crystal & symmetry & method & result \\
\hline
MgAl2GeN4 & I-42m & N12 & elastic constant C$_{33}$ 250.0 GPa; elastic constant C$_{44}$ 167.1 GPa; isotropic Poisson ratio (VRH) 0.261; longitudinal sound velocity v$_l$ (polycrystalline) 9.108 km s⁻¹; transverse elastic wave velocity in the polycrystal 5.179 km s⁻¹; θ$_D$ from the mean sound velocity 776.9 K \\
Ru$_3$Al$_2$Si & P4/mmm, #123 & HSE06 & elastic constant C$_{33}$ 435.8 GPa; elastic constant C$_{44}$ 116.8 GPa; isotropic Poisson ratio (VRH) 0.271; longitudinal sound velocity v$_l$ (polycrystalline) 7.133 km s⁻¹; transverse elastic wave velocity in the polycrystal 4.000 km s⁻¹; θ$_D$ from the mean sound velocity 567.2 K \\
Fr$_2$CaCl$_4$ & I4/mmm, #139 & PBEsol & elastic constant C$_{33}$ 37.16 GPa; elastic constant C$_{44}$ 4.60 GPa; isotropic Poisson ratio (VRH) 0.309; longitudinal sound velocity v$_l$ (polycrystalline) 2.713 km s⁻¹; transverse elastic wave velocity in the polycrystal 1.427 km s⁻¹; θ$_D$ from the mean sound velocity 144.7 K \\
ScY$_3$Ga$_2$N$_6$ & P3m1, #156 & PBEsol & elastic constant C$_{33}$ 124.4 GPa; elastic constant C$_{44}$ 48.97 GPa; isotropic Poisson ratio (VRH) 0.376; longitudinal sound velocity v$_l$ (polycrystalline) 5.880 km s⁻¹; transverse elastic wave velocity in the polycrystal 2.623 km s⁻¹; θ$_D$ from the mean sound velocity 357.3 K \\
W$_4$CuGa & I422, #97 & PBEsol & elastic constant C$_{33}$ 380.9 GPa; elastic constant C$_{44}$ 100.3 GPa; isotropic Poisson ratio (VRH) 0.356; longitudinal sound velocity v$_l$ (polycrystalline) 4.824 km s⁻¹; transverse elastic wave velocity in the polycrystal 2.281 km s⁻¹; θ$_D$ from the mean sound velocity 312.4 K \\
Ti$_3$Ni$_2$Au$_3$ & P-62m, #189 & PBEsol & elastic constant C$_{33}$ 212.0 GPa; elastic constant C$_{44}$ 58.95 GPa; isotropic Poisson ratio (VRH) 0.333; longitudinal sound velocity v$_l$ (polycrystalline) 4.670 km s⁻¹; transverse elastic wave velocity in the polycrystal 2.338 km s⁻¹; θ$_D$ from the mean sound velocity 317.3 K \\
Ca$_2$PtNi$_3$ & R-3m, #166 & PBEsol & elastic constant C$_{33}$ 207.9 GPa; elastic constant C$_{44}$ 54.33 GPa; Drude plasma energy ħω_p averaged over directions 3.589 eV; intraband plasma energy for polarisation parallel to the basal plane 3.422 eV; Drude plasma frequency for light polarized along c 3.900 eV; orientationally averaged ρλ figure of merit 11.33 10⁻¹⁶ Ω m² \\
In$_6$GaSb$_7$ & R3m, #160 & PBEsol & elastic constant C$_{33}$ 82.21 GPa; elastic constant C$_{44}$ 19.12 GPa; isotropic Poisson ratio (VRH) 0.290; calculated Vickers hardness (empirical relation) 3.227 GPa; longitudinal sound velocity v$_l$ (polycrystalline) 3.572 km s⁻¹; transverse elastic wave velocity in the polycrystal 1.943 km s⁻¹ \\
TaRhNi$_2$ & I4/mmm, #139 & PBEsol & elastic constant C$_{33}$ 353.9 GPa; elastic constant C$_{44}$ 147.1 GPa; isotropic Poisson ratio (VRH) 0.309; longitudinal sound velocity v$_l$ (polycrystalline) 5.584 km s⁻¹; transverse elastic wave velocity in the polycrystal 2.937 km s⁻¹; θ$_D$ from the mean sound velocity 418.6 K \\
LaZnSn$_2$ & P4/nmm, #129 & HSE06 & elastic constant C$_{33}$ 75.40 GPa; elastic constant C$_{44}$ 39.47 GPa; isotropic Poisson ratio (VRH) 0.240; longitudinal sound velocity v$_l$ (polycrystalline) 3.915 km s⁻¹; transverse elastic wave velocity in the polycrystal 2.291 km s⁻¹; θ$_D$ from the mean sound velocity 255.9 K \\
Pb$_2$CaSbBr$_2$Cl & P4/mmm, #123 & HISS & elastic constant C$_{33}$ 74.96 GPa; elastic constant C$_{44}$ 10.69 GPa; isotropic Poisson ratio (VRH) 0.308; longitudinal sound velocity v$_l$ (polycrystalline) 3.177 km s⁻¹; transverse elastic wave velocity in the polycrystal 1.673 km s⁻¹; θ$_D$ from the mean sound velocity 171.8 K \\
Zr$_6$CN$_5$ & P-3m1, #164 & PBEsol & elastic constant C$_{33}$ 438.0 GPa; elastic constant C$_{44}$ 198.5 GPa; isotropic Poisson ratio (VRH) 0.241; longitudinal sound velocity v$_l$ (polycrystalline) 8.142 km s⁻¹; transverse elastic wave velocity in the polycrystal 4.757 km s⁻¹; θ$_D$ from the mean sound velocity 686.9 K \\